DFT results

crystal	symmetry	case	method	remark	result
Ti-Ta-Co compound TiTa$_3$Co$_8$	P$\bar{4}$m2	biaxial ε$_∥$ = -1%, (001) plane	PET-OMat-S (machine-learned potential)	-	volume 12.4 Å³/atom
SnGeSiSe$_6$	P2	biaxial ε$_∥$ = +1.6%, (100) plane	DFT (PBEsol)	doubtful: the gap is so narrow that the bands may be inverted	hole mass (harmonic mean over directions) 0.919 m_e